Simulation summary

Q: What does PET-OMat-S+D3(BJ) (machine-learned potential) give for Re substituting for Ge in GeS2 (P42/nmc) (1 in 8)?
A: The substitution energy is 1.17 eV.